DFT (r2SCAN) predicts that hexagonal ZrTaN2 [P63/mmc] has a calculated band gap of 0.00 eV.